Calculated properties

DFT-PBEsol predicts that Nb_3/RuAl(110) (clean surface) (lowest form found, unreacted with the surface) (remark: the same calculation in r2SCAN+rVV10 missed its lab check) has a binding energy per atom against isolated adatoms (positive if bound) of -0.14 eV, an energy to detach one atom as an isolated adatom of 0.07 eV and an energy per atom relative to the bulk metal of 0.59 eV.

hybrid DFT (HSE06) predicts that C on O's site next to W on Hf's site in HfZrO4 (Pc) (an ordered alloy, in its lowest form at each charge) (remark: the supercell may bias an open shell's anisotropy; its two charges lie on unlike sites or axes; not checked against measurements) has a transition level above the valence band top at a hydrostatic volume change of -1.5% (-1/-2) of 4.923 eV, a transition level above the valence band top at a hydrostatic volume change of +1.5% (-1/-2) of 4.795 eV, a transition level above the valence band top at -2% biaxial strain in the (001) plane (-1/-2) of 4.904 eV, a transition level above the valence band top at +2% biaxial strain in the (001) plane (-1/-2) of 4.761 eV, a transition level above the valence band top at -1% strain under uniaxial stress along [100] (-1/-2) of 4.853 eV and a transition level above the valence band top at +1% strain under uniaxial stress along [100] (-1/-2) of 4.855 eV.

CCSD(T)//ωB97X-D3(BJ) gives the insertion channel of the gas-phase SiCl2 + RhH(CO)4 reaction leading to Rh(SiHCl2)(CO)4 (remark: the same calculation in ωB97M-V missed its lab check on activation energies; its basis overbinds saddles with such heavy atoms, so the barrier is probably too low) an activation enthalpy at 298 K (from separated reactants, singlet path) of 65.3 kJ/mol.

r2SCAN+rVV10 predicts that a neutral Sc atom on Al's site in H-covered AlN(000-1) (H on three top atoms in four, 1.00 nm² cell) (remark: its k-points omit Γ, so the gap may be too wide) has a computed gap of the thin slab with its surface states (with Sc in the sixth atomic layer) of 3.34 eV.

DFT (r2SCAN) predicts that trinickel silicide (Pm-3m) (L12 structure, in tension along [110], other stresses relaxed) (remark: past the first instability in r2SCAN) has a shortest Ni-Ni distance (among the unstrained crystal's neighbours, at the highest stress) of 2.43 Å, a longest Ni-Ni distance (among the unstrained crystal's neighbours, at the highest stress) of 2.68 Å, a shortest Ni-Si distance (among the unstrained crystal's neighbours, at the highest stress) of 2.43 Å and a longest Ni-Si distance (among the unstrained crystal's neighbours, at the highest stress) of 2.68 Å.

LAK with a full core hole on r2SCAN geometries predicts that an O atom (neighbours Zn at 1.99 Å (which has 4 O), In at 2.03 Å (5 O), In at 2.09 Å (6 O), In at 2.23 Å (6 O)) in amorphous oxide of In and Zn in the atomic ratio 2:1 (defect-free, quenched sample 6, 1 eV broadening, energy scale calibrated to ZnO's measured peak) (remark: not checked against measurements; a learned potential made the glass) has a peak cross-section of the O K-edge absorption (1st of 3 peaks) of 0.85 Mb, a peak cross-section of the O K-edge absorption (2nd of 3 peaks) of 0.88 Mb and a peak cross-section of the O K-edge absorption (3rd of 3 peaks) of 0.68 Mb.

hybrid DFT (HSE06) gives an oxygen vacancy (V_O) in the vicinity of the β-Ga2O3(010)/amorphous SiO2 interface (4.3 Å into the amorphous SiO2 from interface 1, at a site bonded to 2 Si) (remark: one site in one model; a metastable level; a nearby site is lower; a lower state of another sort isn't counted; not converged with the cell's size; this method missed its lab check) a transition level above valence band of β-Ga2O3 (+2/+1) of 3.29 eV, a transition level below conduction band of β-Ga2O3 (+2/+1) of 0.91 eV, a transition level above valence band of amorphous SiO2 (+2/+1) of 3.64 eV and a transition level below conduction band of amorphous SiO2 (+2/+1) of 3.83 eV.

r2SCAN+rVV10 on rev-vdW-DF2 geometries gives an ordered monolayer of the carboxylic acid C12H24O2 (R-COOH → RCOO* + H*, R = undecyl, H* on a surface anion) on pristine AlN(10-10) (3.24 molecules per nm², 1 per cell) (remark: not checked against measurements) a reaction energy per molecule (from the uncoated surface and the gas, negative if favourable) of -5.62 eV.

HSE06 on r2SCAN geometries predicts that an In atom (bonded to 5 O; 3.21 Å from the defect) at interstitial H (charge -1; as a hydroxyl; nearest metals Ga at 2.4 Å, In at 2.7 Å, In at 2.8 Å, Ga at 2.8 Å and In at 3.0 Å) in amorphous oxide of In and Ga in the atomic ratio 2:1 (remark: such values missed their lab check, which had only other elements; a learned potential made the glass; it may ionize in a larger cell; metals trap two of the electrons, and in HSE06 such forms are almost never as stable as charge +1; the sign means little, as η is near 1) has a quadrupole coupling C_Q of ¹¹⁵In of -120 MHz.

rev-vdW-DF2 gives the dissociation of HCO* into CH* and O* on the Si-terminated Mo3Si(110) surface precovered with 17.7 Si atoms/nm² (1.35 nm² cell) (remark: this method missed its lab check on clean surfaces' barriers; the surface itself rearranges; the search may have missed a lower arrangement of the layer) an activation barrier from the adsorbed reactant of 0.37 eV and an energy of the transition state less that on the clean surface, both relative to the gas of -0.26 eV.

r2SCAN+rVV10 gives the reaction Sn-O + HCl → Sn-Cl + H-O of one molecule with one Sn-O bond in vitreous SnO2 (at one 2.07 Å bond picked as typical, with the attacked Sn bonded to 5 O, and the leaving O to 3 Sn at angles of 113° and 128° to the bond, in the product) (remark: a learned potential made the glass; other bonds change too; the molecule falls apart with no barrier; the attacked bond doesn't fully break) a distance from the attacked Sn to the leaving O of 2.05 Å, a distance from the attacked Sn to the molecule's Cl of 2.35 Å, a distance from the molecule's Cl to the transferred H of 3.49 Å and a distance from the leaving O to the transferred H of 1.03 Å.

r2SCAN-D4/SMD//B3LYP-D4 with no outer waters and a literature proton hydration energy predicts that the electrode reaction [VOF3(HF)(H2O)](aq) + e⁻ → [VF4(OH)(H2O)]⁻(aq) (remark: the same calculation in ωB97M-V/SMD missed its lab check; the method's mean absolute error on like measurements is 0.26 V) has a standard reduction potential vs SHE of 0.70 V.

PW6B95-D3(BJ)//ωB97X-D3(BJ) gives the gas-phase ligand exchange CuI + SiH(CH3)3 → CuH + SiI(CH3)3 (remark: not checked against measurements) a reaction enthalpy at 298 K of 66.4 kJ/mol.

rev-vdW-DF2 gives the transition state of fluorine in-diffusion at the (100) surface of rhodium (1.7 F atoms/nm², between its most stable site on the surface and that 2.15 to 4.3 Å deep) (remark: the saddle leads to a state with a displaced host atom) a vibrational frequency of F in the fixed host (lower of two modes across the path) of 385 cm⁻¹ and a vibrational frequency of F in the fixed host (higher of two modes across the path) of 392 cm⁻¹.

DFT-PBEsol gives the band of the antisymmetric deformation of CH3 bonded to Ga (4 modes per cell) at the reacting site before the step O-GaMe2* + H2O → O-GaMe(OH)* + CH4 (earlier: GaMe3 binds at O-H and loses Me as CH4) on amorphous InGaZnO4 with 6.9 OH per nm² (1.2 nm² cell) (remark: not checked against measurements; one small patch, and a learned potential made the glass; noisy force constants; rough, from few k-points) an infrared intensity (per cell, summed over both in-plane directions) of 12 km/mol.

DFT (r2SCAN) predicts that an excess carbon atom in a-Ru72B28 (in one cell, at the highest saddle of the easiest endless path, with nearby atoms Ru 1.87, Ru 1.91, Ru 1.96, Ru 2.22 Å away) (remark: a learned potential made the glass) has a Bader charge of C of -0.63 e, a rough partial volume of C of 9.1 Å³ and a largest displacement of a host atom (one of Ru) of 0.79 Å.

r2SCAN-D4/SMD//B3LYP-D4 predicts that the aqueous cleavage of the Zr-O bond of Zr(OH)3-OSi(OH)3 (a cluster model of a silicate of Zr) by F⁻ (3 further explicit waters, etchant at 1 mol/L, a path on which the metal first binds the new group) (remark: this method missed its lab check; includes the metal's uptake of water; the metal may hold too few waters; forms with a further bridge, which can be much lower, were left out) has a Gibbs energy of the product complex relative to the separated reactants (25 °C) of -47.5 kJ/mol.

hybrid DFT (HSE06) gives Ga_Hf near the a-HfO2/a-InGaZn4O7 interface (2.1 Å into the amorphous HfO2 from interface 2, at a site bonded to 8 O, Fermi level at the VBM of amorphous InGaZn4O7, against α-Ga and hcp Hf) (remark: one site in one model; a hybrid's energy for a metal is a doubtful reference; not checked against measurements) a formation energy (charge +2) of 3.72 eV, a formation energy (charge +1) of 4.85 eV, a formation energy (charge 0) of 7.30 eV and a formation energy (charge -1) of 8.60 eV.

harmonic transition-state theory on RPBE//rev-vdW-DF2 predicts that the surface reaction Ni(C2H4)Cl_ads → NiCl_ads + C2H4_ads on Ni2Al3(10-11), Al termination (remark: the barrier may be too low, as DFT didn't follow the whole path) has a log10 of the backward rate constant in s⁻¹ (300 °C, per site at unit coverages) of 2.2.

HSE06 ΔSCF on r2SCAN geometries gives a vacancy of Zn next to interstitial H in zinc-blende ZnSe (F-43m) (charge -1, atom: Zn with 4 Se at 2.40 to 2.49 Å, 3.9 Å from the defect) (remark: such values missed their lab check, which had only other elements) a core-level Zn 2p binding-energy shift (relative to the perfect crystal) of -0.52 eV.

DFT (r2SCAN) predicts that P at an Ti site in a-TiB2 (mean over sites) (remark: not checked against measurements; a learned potential made the glass; some hops differ from the host atom's; only 2 sites gave a value; sites were chosen for an easy hop of the host's atom) has a binding energy to a neighbouring Ti vacancy (positive if they attract) of 0.18 eV.

PBEsol on HSE06 geometries predicts that the Be-Ga pair (BeSi–GaSi) in 4H-silicon carbide (4H polytype, charge 0, spin 1/2, on the hexagonal site of Si and the hexagonal site of Si, about C1 symmetry, nucleus: Si with 4 C at 1.86 to 1.90 Å, 1.86 Å from the atom with the most spin) (remark: not fully relaxed; probably depends on the cell's size; the isotropic part lacks core polarization) has an isotropic ²⁹Si hyperfine coupling a of 6.12 MHz and an axial ²⁹Si hyperfine coupling b (A∥ = a + 2b) of 0.14 MHz.

HSE06 on r2SCAN geometries gives gallium on the phosphorus sublattice at the B-core 30° Shockley partial dislocation in boron phosphide (F-43m) (Burgers vector 1/6⟨112⟩, line along ⟨110⟩, glide plane (111), core structure: glide set, with its core atoms paired along the line, one defect per 12.8 Å of line) (remark: the same calculation in r2SCAN missed its lab check in Si) a binding energy to the dislocation (positive if they attract, Fermi level at mid-gap, charge 0 at the core and -1 in the bulk) of 0.96 eV, a binding energy to the dislocation (positive if they attract, charge +1) of 1.42 eV, a binding energy to the dislocation (positive if they attract, charge 0) of 1.31 eV and a binding energy to the dislocation (positive if they attract, charge -1) of 0.60 eV.

transition-state theory with Eckart tunneling on PBE0-D3(BJ)//ωB97X-D3(BJ) predicts that the gas-phase protolysis Ti(N(CH3)2)2Cl2 + HCOOH → Ti(N(CH3)2)2(HCOO)Cl + HCl (remark: the same calculation in ωB97M-V missed its lab check on rates; a lower saddle may exist) has a log10 of the rate constant in cm³ molecule⁻¹ s⁻¹ (100 °C, high-pressure limit) of -15.7, a log10 of the rate constant in cm³ molecule⁻¹ s⁻¹ (200 °C, high-pressure limit) of -15.6, a log10 of the rate constant in cm³ molecule⁻¹ s⁻¹ (300 °C, high-pressure limit) of -15.5 and a log10 of the rate constant in cm³ molecule⁻¹ s⁻¹ (400 °C, high-pressure limit) of -15.4.